DFT results

| compound | symmetry | case | theory | result |
|---|---|---|---|---|
| B11 TiCu | - | at 15 GPa | DFT-LDA | density of states within about 0.2 eV of the Fermi level 0.537 states/eV per atom; mean Fermi velocity 4.319 10⁵ m/s |
| trigonal intermetallic PdNiIn₃ | P3m1 | +1.5% uniaxial strain along [11-20] | WC | density of states within about 0.2 eV of the Fermi level 0.312 states/eV per atom |
| ZnGe2SiO5 | P3m1 | - | rev-vdW-DF2 | density of states within about 0.2 eV of the Fermi level 0.118 states/eV per atom |
| PtNiSi2 | Pmn21 | +1.5% uniaxial strain along [010], other dimensions held | DFT (PBE) | density of states within about 0.2 eV of the Fermi level 0.274 states/eV per atom |